DFT results

a-SiO2 with 4.1 OH/nm², etch step (*O)2SiF2 + HF(g) → (*O)SiF3 + *OH (HF breaking the Si-O back bond), initial bond lengths at one Si site: Si–F 1.58 and 1.58 Å, Si–O 1.59 and 1.61 Å, cell area 1.45 nm² by transition-state theory on ωB97M-V//r²SCAN+rVV10 (remark: r2SCAN+rVV10 missed its lab check on barriers; one patch of a glass that a learned potential made; one site of one small amorphous model; the surface is metastable, as it has a lower form) → lg(r/s⁻¹) per free surface site at 25 °C, starting from the gas at a pressure of 1 Torr -6.7, lg(r/s⁻¹) per free surface site at 250 °C, starting from the gas at a pressure of 1 Torr -2.8, lg(r/s⁻¹) per free surface site at 600 °C, starting from the gas at a pressure of 1 Torr -0.7, log10 of the first-order rate constant in s⁻¹ for reaction of the adsorbed reactant at 25 °C -1.0, log10 of the first-order rate constant in s⁻¹ for reaction of the adsorbed reactant at 250 °C 4.8
Cl-terminated Si(001)-(2×1), reaction SiCl2(g) + Cl* → SiCl3* (insertion in a surface bond) at a surface Si atom, 2.36 nm² simulation cell by transition-state theory on HSE06-D3(BJ)//r²SCAN+rVV10 (remark: not checked against measurements) → log rate (base 10, s⁻¹ per free site) with the gas at 1 Torr as the initial state, at 400 °C 0.8, log rate (base 10, s⁻¹ per free site) with the gas at 1 Torr as the initial state, at 600 °C 0.9, log rate (base 10, s⁻¹ per free site) with the gas at 1 Torr as the initial state, at 800 °C 1.0, log rate (base 10, s⁻¹ per free site) with the gas at 1 Torr as the initial state, at 1000 °C 1.2, log₁₀ of the first-order rate constant for reaction from the adsorbed state, in s⁻¹, at 400 °C 9.0, log₁₀ of the first-order rate constant for reaction from the adsorbed state, in s⁻¹, at 600 °C 9.5
Si0.5Ge0.5(100)-(2×1), with one H on each dimer atom, etch step (*Si)2SiF2 + HF(g) → (*Si)SiF3 + *SiH (HF breaking the Si-Si back bond; once the site has reacted with 1 HF), at the Si that starts bonded to F at 1.60, F at 1.61, Si at 2.34 and Si at 2.35 Å, whose 2.35 Å bond breaks, 1.22 nm² cell by transition-state theory on HSE06-D3(BJ)//r²SCAN+rVV10 with a ωB97M-V cluster correction (remark: r2SCAN+rVV10 missed its lab check on barriers; a lower path may exist; one random arrangement of the alloy) → log10 of the rate of passage through the TS in s⁻¹ per free site from the gas-phase reactant at 1 Torr and 25 °C -21.4, log10 of the rate of passage through the TS in s⁻¹ per free site from the gas-phase reactant at 1 Torr and 250 °C -10.9, log10 of the rate of passage through the TS in s⁻¹ per free site from the gas-phase reactant at 1 Torr and 600 °C -5.2, base-10 logarithm of the first-order rate constant in s⁻¹ for reaction of the adsorbed reactant at 25 °C -16.0, base-10 logarithm of the first-order rate constant in s⁻¹ for reaction of the adsorbed reactant at 250 °C -4.0